Simulation summary

[SCAN] SnGeS2 in P21/m (remark: doubtful: it includes the strain energy of another functional's geometry): E_f = -0.36 eV/atom
[DFT (PBEsol)] WZ indium(III) phosphide, +3% uniaxial strain along [0001]: lowest zone-centre optic mode frequency (negative when imaginary) = 53.41 cm⁻¹
[SevenNet-0 (machine-learned potential)] BiNbLi2O6 in No. 148: volume = 11.8 Å³ per atom
[DFT (PBE)] AlSrLi3Te4 in No. 215: cell length a = 6.592 Å, mass density = 3.745 g/cm³, avg. NN distance rNN = 2.789 Å, shortest Al nearest-neighbour distance = 2.654 Å, longest Al bond length in the first coordination shell = 2.654 Å
[DFT (PBE)] OsPSb in No. 31: isotropic shear modulus μ (Hill approximation) = 109.1 GPa, VRH Young's modulus = 266.4 GPa, ν_VRH = 0.221, vL (polycrystal) = 5.425 km/s, shear sound speed (polycrystalline) = 3.246 km/s
[PBE+D3(BJ)] In8Te2Se3S3 in No. 6: conduction-band effective mass = 0.10 m0
[LDA (VWN)] IrTiO4 in No. 65: calculated E_gap = 0.00 eV
[DFT (PBEsol)] ZnHgSe2 in No. 156, +3% shear strain between [11-20] and [1-100] (remark: without LO-TO splitting): top zone-centre optical mode = 207 cm⁻¹
[DFT (PBE)] D019 trititanium aluminide, -1.5% biaxial strain in the (0001) plane: E(ε) − E(0) = 6.740 meV atom⁻¹, mean biaxial stress (tension positive) = -3.695 GPa
[DFT (PBE)] Sn2ZnMgO6 in No. 146, +3% biaxial strain in the (11-20) plane, other dimensions held (remark: doubtful): directional harmonic mean hole mass ⟨1/mh*⟩⁻¹ = 2.643 m0
[WC] Al4AgNi3 in No. 65: density of states N(E) averaged over approximately EF ± 0.2 eV = 0.326 states/eV per atom
[DFT (PBE)] CrBaO2 in No. 123, -2% biaxial strain in the (001) plane: calculated E_gap = 0.00 eV
[PBE+D3(BJ)] In2Ga6Se5S3 in P3m1, +0.8% uniaxial strain along [11-20]: volume = 24.6 Å³ per atom
[SevenNet-0+D3(BJ) (machine-learned potential)] Ge2SiN4 in Imma, -3% biaxial strain in the (001) plane: E(ε) − E(0) = 20.55 meV atom⁻¹, mean biaxial stress (tension positive) = -12.18 GPa
[r2SCAN meta-GGA] Ru2TaTi in No. 123, +2% uniaxial strain along [001]: volume = 15.2 Å³ per atom
[SevenNet-l3i5 (machine-learned potential)] TaSi2C3 in No. 156: elastic modulus C44 = 48.69 GPa
[DFT (PBE)] Sr2ZrTiO6 in Amm2 (remark: doubtful): conduction-band effective mass = 0.79 m0
[SevenNet-l3i5 (machine-learned potential)] TaKO2S in No. 123, at 5 GPa: volume = 15.7 Å³ per atom
[GW (G₀W₀@PBE)] antifluorite dimagnesium silicide: calculated minimum direct band gap = 2.438 eV; vs experiment: smallest direct gap = 2.27 eV (antifluorite, E0 transition at k = 0, tentative assignment, electroreflectance)
[HSEsol] rutile TiO2 in P42/mnm, at 2.5 GPa: calculated E_gap = 3.23 eV; vs experiment: TiO2 (rutile, P42/mnm) at ambient pressure: band gap = 3.02 eV (direct)
[PET-OMAD-S+D3(BJ) (machine-learned potential)] α-HgI2 in P42/nmc, +2.4% biaxial strain in the (001) plane, other dimensions held: E(ε) − E(0) = 5.529 meV atom⁻¹, mean biaxial stress (tension positive) = 0.939 GPa
[revPBE] YGaN2 in No. 156: volume = 15.4 Å³ per atom
[DFT (PBEsol)] Al2NP in No. 156, +2.4% biaxial strain in the (10-10) plane, other dimensions held: E(ε) − E(0) = 14.41 meV atom⁻¹, mean biaxial stress (tension positive) = 6.232 GPa
[DFT (PBE)] VNb3O8 in No. 10, -1.5% biaxial strain in the (001) plane: total magnetic moment per atom = 0.21 μB/atom